First-principles data

Q: What does RPBE//r2SCAN+rVV10 give for the etch step (*Si)SiH3 + *Si-H → *Si-*Si + SiH4(g) (SiH4 leaving, with a neighbour's H; once the site has reacted with 2 H2) on Si(110) with a monolayer of H (one on each outermost Si atom) (cell area 1.25 nm²) (remark: r2SCAN+rVV10 missed its lab check on barriers; a higher saddle may lie on the way; may include the relief of strain in an etched pit; the saddle covers only part of the step)?
A: The Ea,rev (from adsorbed products) is 1.58 eV.